Simulation summary

| crystal | symmetry | case | theory | calculated E$_g$^dir [eV] |
|---|---|---|---|---|
| Ga$_3$AlN$_3$P | No. 160 | -1.5% (0001) biaxial strain, out-of-plane dimension fixed | GW (G0W0 from HSE06) | 1.273 |